* vanadium pentafluoride [Cc, no. 9], pressure: 0.5 GPa: HSE06+D3(BJ) computed band-gap energy 5.4 eV
* Al2AsSb [R3m, no. 160]: PET-MAD-S 1.6 (machine-learned potential) (remark: without LO-TO splitting) top zone-centre optical mode 352 1/cm
* GeRhY2 [Amm2, no. 38]: PET-OMAD-S (machine-learned potential) bulk modulus B0 91 GPa
* L10 iron platinum [P4/mmm, no. 123], uniaxial [100] strain of +3%, laterally clamped: MEAM (force field) (remark: without LO-TO splitting) top zone-centre optical mode 214 1/cm